HSE06 on r²SCAN geometries run on amorphous oxide with a metal composition of In:Ga:Zn = 3:1:1, Ga atom (bonded to 5 O at 1.83 to 2.06 Å), defect-free, quenched sample 5 (remark: such values missed their lab check; a learned potential made the glass) finished: ⁷¹Ga quadrupolar coupling constant C_Q = 21.7 MHz
LAK on r²SCAN geometries run on a-Ga-Zn-O (cation ratio Ga:Zn = 2:1), Ga atom (bonded to 4 O; to 5 O without the defect; 2.47 Å from the defect) at an O vacancy holding one H (charge +1; as H on metal; the missing O was bonded to 2 Ga and 1 Zn; nearest metals Ga at 2.1 Å, Zn at 2.4 Å, Ga at 2.5 Å, Ga at 2.6 Å and Zn at 3.2 Å) (remark: such values missed their lab check; a learned potential made the glass) finished: ⁷¹Ga quadrupolar coupling constant C_Q = 14.8 MHz
LAK on r²SCAN geometries run on amorphous oxide with a metal composition of In:Ga:Zn = 1:4:1, Ga atom (neighbours O at 1.87, 1.87, 1.91 and 2.01 Å; H at 1.80 Å; nearest metal In at 2.95 Å; 1.8 Å from the defect) at interstitial H (charge -1; as H on metal; nearest metals Ga at 1.8 Å, In at 1.9 Å, Ga at 2.8 Å, Ga at 3.0 Å and Zn at 3.2 Å) (remark: such values missed their lab check; a learned potential made the glass; usually not the lowest form at this charge) finished: ⁷¹Ga quadrupolar coupling constant C_Q = 21.2 MHz, asymmetry parameter of the nuclear quadrupole interaction = 0.12
HSE06 on r²SCAN geometries run on amorphous In-Ga-Zn oxide (In:Ga:Zn = 1:3:6), Ga atom (bonded to 4 O; 3.92 Å from the defect) at an O vacancy holding two H (charge 0; as two H on metals; the missing O was bonded to 2 Ga and 1 Zn; nearest metals Ga at 1.8 Å, Ga at 1.9 Å, Zn at 2.5 Å, Ga at 2.6 Å and Zn at 3.2 Å) (remark: such values missed their lab check; a learned potential made the glass; the sign means little, as η is near 1) finished: ⁷¹Ga quadrupolar coupling constant C_Q = 16.8 MHz
HSE06 on r²SCAN geometries run on a-In-Ga-O (cation ratio In:Ga = 1:5), Ga atom (with a share of the trapped electrons; neighbours O at 1.92, 1.93, 1.97 and 2.11 Å; nearest metal Ga at 2.50 Å; 1.78 Å from the defect) at an O vacancy holding one H (charge -1; as H on metal; the missing O was bonded to 3 Ga; nearest metals Ga at 1.8 Å, Ga at 1.8 Å, Ga at 2.0 Å, Ga at 3.3 Å and Ga at 3.6 Å) (remark: such values missed their lab check; a learned potential made the glass; metals trap two of the electrons, and in HSE06 such forms are almost never as stable as charge +1) finished: ⁷¹Ga quadrupolar coupling constant C_Q = 23.9 MHz, asymmetry parameter of the nuclear quadrupole interaction = 0.78
HSE06 on r²SCAN geometries run on a-Ga-Zn-O (cation ratio Ga:Zn = 1:1), Ga atom (bonded to 5 O; 2.95 Å from the defect) at an O vacancy with one H 4.0 Å away (charge -1; as H on metal; the missing O was bonded to 2 Ga and 2 Zn; the metals nearest to the vacant site are Ga at 1.3 Å, Zn at 1.8 Å, Zn at 2.1 Å, Zn at 3.2 Å and Zn at 3.4 Å) (remark: such values missed their lab check; a learned potential made the glass; metals trap two of the electrons) finished: ⁷¹Ga quadrupolar coupling constant C_Q = 21.8 MHz
r²SCAN run on a-Ga2O3, Ga atom (bonded to 4 O at 1.83 to 1.87 Å) (the higher in coupling of 2 such), defect-free, quenched sample 6 (remark: such values missed their lab check; a learned potential made the glass) finished: ⁷¹Ga quadrupolar coupling constant C_Q = -12.2 MHz, asymmetry parameter of the nuclear quadrupole interaction = 0.52
HSE06 on r²SCAN geometries run on a-In-Ga-O (cation ratio In:Ga = 2:1), Ga atom (bonded to 6 O; 3.42 Å from the defect) at an O vacancy (charge 0; the missing O was bonded to 2 In and 2 Ga; nearest metals Ga at 1.6 Å, Ga at 1.7 Å, In at 2.6 Å, In at 2.8 Å and Ga at 3.4 Å) (remark: such values missed their lab check; a learned potential made the glass; includes a lasting rearrangement of the glass) finished: ⁷¹Ga quadrupolar coupling constant C_Q = 7.1 MHz
r²SCAN run on a-Ga-Zn-O (cation ratio Ga:Zn = 5:1), Ga atom (bonded to 4 O; 2.63 Å from the defect) at interstitial H (charge -1; as a hydroxyl; nearest metals Ga at 2.4 Å, Ga at 2.5 Å, Ga at 2.6 Å, Ga at 3.1 Å and Ga at 3.2 Å) (remark: such values missed their lab check; a learned potential made the glass; metals trap two of the electrons; includes a lasting rearrangement of the glass) finished: ⁷¹Ga quadrupolar coupling constant C_Q = 18.3 MHz, asymmetry parameter of the nuclear quadrupole interaction = 0.36
r²SCAN run on amorphous In-Ga oxide (In:Ga = 1:2), Ga atom (bonded to 4 O; 3.09 Å from the defect) at an O vacancy holding one H (charge -1; as H on metal; the missing O was bonded to 3 Ga; nearest metals Ga at 1.6 Å, In at 2.2 Å, Ga at 2.3 Å, Ga at 2.9 Å and Ga at 3.4 Å) (remark: such values missed their lab check; a learned potential made the glass; metals trap two of the electrons, and in HSE06 such forms are almost never as stable as charge +1) finished: ⁷¹Ga quadrupolar coupling constant C_Q = 21.4 MHz, asymmetry parameter of the nuclear quadrupole interaction = 0.77
HSE06 on r²SCAN geometries run on amorphous oxide with a metal composition of In:Ga:Zn = 2:1:2, Ga atom (bonded to 4 O at 1.82 to 1.88 Å) (the higher in coupling of 2 such), defect-free, quenched sample 5 (remark: such values missed their lab check; a learned potential made the glass) finished: ⁷¹Ga quadrupolar coupling constant C_Q = 19.7 MHz
r²SCAN run on a-InGaZnO4 obtained at a quenching rate of 270 K ps⁻¹, Ga atom (bonded to 4 O; 3.21 Å from the defect) at interstitial H (charge +1; as a hydroxyl; nearest metals Zn at 2.6 Å, In at 2.6 Å, In at 2.7 Å, Zn at 2.9 Å and Ga at 3.2 Å) (remark: such values missed their lab check; a learned potential made the glass; includes a lasting rearrangement of the glass) finished: ⁷¹Ga quadrupolar coupling constant C_Q = 11.4 MHz, asymmetry parameter of the nuclear quadrupole interaction = 0.26
HSE06 on r²SCAN geometries run on amorphous In-Ga oxide (In:Ga = 1:1), Ga atom (bonded to 4 O; 3.35 Å from the defect) at interstitial H (charge -1; as H on metal; nearest metals Ga at 1.5 Å, Ga at 1.7 Å, Ga at 2.9 Å, In at 3.0 Å and In at 3.3 Å) (remark: such values missed their lab check; a learned potential made the glass; usually not the lowest form at this charge) finished: ⁷¹Ga quadrupolar coupling constant C_Q = -11.8 MHz
r²SCAN run on amorphous oxide with a metal composition of In:Ga:Zn = 4:1:1, Ga atom (bonded to 4 O; 3.99 Å from the defect) at an O vacancy holding one H (charge +1; as H on metal; the missing O was bonded to 4 In; nearest metals In at 2.1 Å, In at 2.3 Å, In at 2.5 Å, In at 2.6 Å and Ga at 3.3 Å) (remark: such values missed their lab check; a learned potential made the glass; the sign means little, as η is near 1) finished: ⁷¹Ga quadrupolar coupling constant C_Q = -7.3 MHz, asymmetry parameter of the nuclear quadrupole interaction = 0.96
HSE06 on r²SCAN geometries run on amorphous oxide with a metal composition of In:Ga:Zn = 2:3:1, Ga atom (bonded to 5 O at 1.85 to 2.02 Å), defect-free, quenched sample 8 (remark: such values missed their lab check; a learned potential made the glass) finished: ⁷¹Ga quadrupolar coupling constant C_Q = -14.1 MHz
LAK on r²SCAN geometries run on amorphous oxide with a metal composition of In:Ga:Zn = 1:2:1, Ga atom (bonded to 4 O; 2.75 Å from the defect) at interstitial H (charge -1; as H on metal; nearest metals Ga at 1.6 Å, Zn at 2.6 Å, Ga at 2.8 Å, Zn at 2.9 Å and In at 3.0 Å) (remark: such values missed their lab check; a learned potential made the glass; usually not the lowest form at this charge; includes a lasting rearrangement of the glass; the sign means little, as η is near 1) finished: ⁷¹Ga quadrupolar coupling constant C_Q = 19.4 MHz